Simulation summary

compound; space group; case; theory; surface energy γ [J m-2]
Zr3O; R-3c; (10-10) surface, 6.5 Å film; SevenNet-0 (machine-learned potential); 1.56